DFT results

- C1 Nb2(10-10) surface (space group P-3m1), d_slab = 21.7 Å: DFT-PBE work function 3.26 eV
- CoNiCu (space group Imm2), (100) surface, 6.1 Å film: DFT-PBEsol work function 4.58 eV